Simulation summary

compound; space group; method; result
Be1 Mg3 S2 Se2; #160; PET-OMAD-S (machine-learned potential); "C44 12.27 GPa; VRH Poisson's ratio 0.362; longitudinal acoustic velocity (polycrystalline average) 5.219 km s⁻¹; transverse acoustic velocity v_T in polycrystalline form 2.429 km s⁻¹; Θ_D (elastic) 290.7 K"
C5 Si5 Sn2 Ti2; #160; DFT-PBEsol; magnetization M 0.03 Bohr magnetons per atom